Computed values

DFT-r2SCAN predicts that β-BeI2 has a calculated least direct gap of 4.60 eV. revTPSS gives garnet-type Co3Al2Si3O12 a spin moment of Co of 2.59 μB. DFT-PBEsol predicts that monoclinic Na2Ti6O13 (C2/m) has a calculated least direct gap of 3.09 eV. Experimentally, Na2Ti6O13 (C2/m) has a band gap of 3.5 eV (powder). BEEF-vdW predicts that cubic Laves phase TaCo2 has a lattice constant a of 6.748 Å. Measurements on it find a = 6.72 Å (β, C15 Cu2Mg type, high-temperature phase). DFT-HSE06 gives cubic GdIn3 (Pm-3m) a lattice constant a of 4.647 Å. Experiment gives it a = 4.606 Å (powder, 297 K, X-ray diffraction). CAM-B3LYP predicts that rock-salt AgBr (Fm-3m) (on the r2SCAN structure) has a calculated band gap of 4.77 eV. Experiment gives it a band gap of 2.68 eV (0 K, indirect). vdW-DF2 gives hexagonal Na3Sb (P63/mmc) a calculated least direct gap of 0.37 eV. Experiment gives it a band gap of 1.1 eV (hexagonal, n-type photocathode). DFT-r2SCAN predicts that wolframite-type MgWO4 (P2/c) has a static dielectric constant of 13.1. In the lab, it shows a static permittivity of 18 (298 K, eps22 component, 5-500 kHz).